Relaxed structures from a DFT study of the aqueous oxidation of the Si-Si bond of SiH(OH)2-SiH3 (a cluster model of silicon) by H2O2 with HF; 3 further explicit waters, its parts already together, multistep oxidation

They can include metastable forms and fragments. Learned potentials proposed many of the starting structures.

The reactants' complex (1 F, 15 H, 7 O and 2 Si atoms, singlet), relaxed in B3LYP-D4 in a continuum of water:
25
pbc="F F F"
O 0.377 -1.611 -0.941
Si 1.022 -1.815 0.581
O 0.95 -0.426 1.46
Si 3.295 -2.399 0.476
O -2.769 -0.953 0.104
O -2.197 -0.778 -1.206
F 1.097 0.59 -2.307
O -1.022 1.606 -1.9
O -1.429 0.857 1.607
O -0.936 3.218 0.306
H 0.751 -0.885 -1.496
H 0.167 -2.877 1.167
H 0.078 0.035 1.569
H 3.469 -3.671 -0.274
H 3.86 -2.577 1.84
H 4.066 -1.333 -0.219
H -2.327 -0.242 0.644
H -1.308 -1.218 -1.13
H -0.976 2.231 -1.135
H 0.177 1.074 -2.128
H -1.58 0.848 -1.595
H -1.296 1.753 1.213
H -1.794 1.004 2.494
H -0.084 3.633 0.518
H -1.59 3.935 0.351

The products' complex (1 F, 15 H, 7 O and 2 Si atoms, singlet), relaxed in B3LYP-D4 in a continuum of water:
25
pbc="F F F"
O -1.463 -0.18 1.027
Si -0.207 0.75 1.528
O 1.22 0.2 0.926
Si -0.8 3.415 -0.089
O -0.35 2.292 1.029
O 0.43 -1.198 -2.135
F -1.732 -0.427 -1.58
O 2.03 0.912 -1.649
O -1.174 -2.954 1.425
O 1.167 -2.405 0.179
H -1.633 -0.263 0.052
H -0.225 0.72 2.996
H 1.301 -0.772 0.733
H -2.171 3.122 -0.57
H -0.763 4.746 0.558
H 0.143 3.386 -1.233
H 1.816 0.833 -0.692
H 0.717 -1.753 -1.363
H -0.736 -0.787 -1.858
H 1.026 -0.399 -2.091
H 1.669 1.771 -1.918
H -1.399 -1.998 1.416
H -1.127 -3.195 2.363
H 0.379 -2.766 0.664
H 1.883 -3.049 0.283

An intermediate (1 F, 15 H, 7 O and 2 Si atoms, singlet), relaxed in B3LYP-D4 in a continuum of water:
25
pbc="F F F"
O 0.664 0.983 0.322
Si 1.459 -0.506 -0.521
O 0.07 -1.37 -0.032
Si 1.464 0.693 -2.564
O 2.386 -3.052 -0.622
O 2.144 -1.87 -1.458
F 0.082 0.768 2.62
O -2.336 -0.568 0.279
O -2.357 -0.326 2.83
O -1.811 1.79 -0.582
H 0.341 0.856 1.589
H 2.563 -0.499 0.475
H 0.088 -2.304 -0.29
H 0.071 0.765 -3.09
H 1.907 2.1 -2.341
H 2.316 0.128 -3.644
H 3.317 -2.935 -0.362
H 1.252 1.756 0.293
H -1.479 0.121 2.888
H -2.281 0.393 -0.074
H -1.382 -0.927 0.14
H -3.002 0.314 3.172
H -2.443 -0.487 1.299
H -0.875 1.659 -0.288
H -2.155 2.517 -0.04
